DFT results

At the r2SCAN+rVV10 level, one Y atom on free-standing single-layer h-BN with a one-ring hole of six atoms, mono-H-terminated at its 6 rim atoms (TS for passing through the sheet) shows a d_min(Y–B) of 2.63 Å and a sheet deformation energy of 1.95 eV.